Computed values

compound & system & theory & remark & result \\
\hline
substrate-free HfO$_{2}$ film 6 cation layers thick, cut parallel to the (112) plane of the tetragonal P42/nmc crystal & indexed on a 3.6 × 3.6 × 5.2 Å cell, bare, held to its symmetry & r2SCAN+rVV10 & not checked against measurements; keeps its phase only while its symmetry is held & average metal–oxygen bond distance for surface O bonded to 3 cations 2.16 Å; average Bader charge of surface O_3c -1.31 e \\
a free-standing (100) film of 12 cation layers cut from tetragonal (P42/nmc) Hf0.5Zr0.5O2 & indexed on a 3.6 × 3.6 × 5.2 Å cell, Hf and Zr in alternate planes, bare & r2SCAN+rVV10 & not checked against measurements; it may have no barrier to the lower form; only metastable & avg. O bond length (O CN = 3, lower-E$_{vac}$ side) 2.15 Å; mean net Bader charge of O with 3 nearest-neighbor cations at the face with the lower E$_{vac}$ -1.32 e \\
freestanding (111)-oriented ZrO$_{2}$ thin film 3 cation layers thick, cut from the ferroelectric orthorhombic Pca2_1 phase & polar axis c, with 4 H2O taken up on each face and 1 × (H⁺ taken off on the positive face and H⁺ added on the negative face) per 46 Å² cell & r2SCAN+rVV10 & not checked against measurements & mean M–(μ_3-O) bond distance on the face with positive bound charge 2.13 Å; average q$_{Bader}$ of O bound to 3 cations (P+ face) -1.32 e; mean M–(μ_4-O) bond distance on the face with positive bound charge 2.20 Å; average q$_{Bader}$ of O bound to 4 cations (P+ face) -1.34 e; mean bond distance to the cation for 1-coordinate OH on the positively polarised face 2.09 Å; average Bader charge q$_{B}$ of OH attached to 1 cation on the positively polarised face -0.69 e \\
freestanding (0001)-oriented film of wurtzite ZnO (P63mc, 6 cation layers thick) & bare, faces named by its polarization as cut & r2SCAN+rVV10 & not checked against measurements; the film left that phase as it relaxed, and what it became depends on the search & mean M–(μ_3-O) bond distance on the face with positive bound charge 1.87 Å; average q$_{Bader}$ of O bound to 3 cations (P+ face) -1.26 e \\
free-standing β-Ga$_{2}$O$_{3}$ (010) slab (C2/m phase) with 10 cation layers & indexed on a 12.2 × 3.0 × 5.8 Å cell, with 3 HCl taken up on each face per 69 Å² cell & r2SCAN+rVV10 & not checked against measurements; sensitive to the arrangement of H & avg. O bond length (O CN = 3, lower-E$_{vac}$ side) 1.88 Å; mean net Bader charge of O with 3 nearest-neighbor cations at the face with the lower E$_{vac}$ -1.27 e; ⟨d(OH–cation)⟩ for OH shared by 2 cations (lower-vacuum-level surface) 1.95 Å; mean q$_{Bader}$ of OH bound to 2 cations (face with lower E$_{vac}$) -0.64 e \\
a free-standing (01-12) film of 8 cation layers cut from α (corundum, R-3c) Al2O3 & indexed on a 4.8 × 4.8 × 13.0 Å cell, bare & r2SCAN+rVV10 & not checked against measurements & average metal–oxygen bond distance for surface O bonded to 3 cations 1.84 Å; average Bader charge of surface O_3c -1.65 e; average metal–oxygen bond distance for surface O bonded to 4 cations 1.93 Å; average Bader charge of surface O_4c -1.68 e \\